Computed values

[DFT (r2SCAN)] AgZn3 (No. 194): formation energy = -0.03 eV per atom
[DFT (r2SCAN)] Fe6CoGe (R-3m): formation energy = -0.08 eV per atom
[DFT (r2SCAN)] dicalcium germanate (No. 164): shear modulus = 45 GPa, Young's modulus = 116 GPa
[DFT (r2SCAN)] Y3Rh (No. 62): density = 5.63 g/cm³, energy above competing phases = -7 meV/atom, cohesive energy = 4.97 eV/atom, states at Fermi level = 0.91 per eV per atom